Computed values

With DFT-HSE06, we obtain for the (110) surface of Heusler ScPd2In (Fm-3m) (9.2 Å film) a calculated band gap of 0.0 eV. With DFT-HSE06, we obtain for the point defect Kr(i)⁰ in triclinic Y5TeSe5 (P-1) (supercell of 33 atoms) a density of states within about 0.4 eV of the Fermi level of 0.290 states/eV per atom.